Mo3TiCN(010) slab in Imm2, 4.2 Å film / DFT (PBEsol) / surface formation energy 2.17 J m-2